{"formula": "2H-stacked MoS2 (P63/mmc) in which ruthenium substitutes for 4.17% of the molybdenum atoms (impurity density 7.7×10²⁰ cm⁻³)", "case": "bulk layered crystal, periodic array of neutral dopants, at the undoped r2SCAN+rVV10 lattice, site symmetry mm2", "xc": "r²SCAN+rVV10", "remark": "not checked against measurements; another form is close in energy, and other methods may prefer it", "mean radius R_1 of the first coordination shell of Ru [Å]": 2.372, "length of the shortest bond to ruthenium [Å]": 2.314, "length of the longest bond between ruthenium and its nearest neighbours [Å]": 2.401, "Ru offset from the regular lattice position [Å]": 0.26, "mean radius R_1 of the replaced atom's first coordination shell in the dopant-free host [Å]": 2.405, "mean stress-free linear lattice strain [%]": 0.020}